Calculated properties

crystal; symmetry; method; energy of mixing from Ca2WO5 and Sr2WO5 in the C2 structure [meV/atom]
SrCaWO5; P1; mBEEF; 8.064